DFT results

[ωB97X-D3(BJ)] transition state of the gas-phase ligand exchange Rh(hfac)(CO)2 + Al(CH3)2Cl → RhCl(CO)2 + Al(hfac)(CH3)2, singlet path; hfac: hexafluoroacetylacetonate: Rh-O distance (breaking bond) = 2.09 Å, Rh-O Mayer bond order (breaking bond) = 0.43, Al-Cl distance (breaking bond) = 2.21 Å, Al-Cl Mayer bond order (breaking bond) = 0.82, Rh-Cl distance (forming bond) = 2.69 Å, Rh-Cl Mayer bond order (forming bond) = 0.36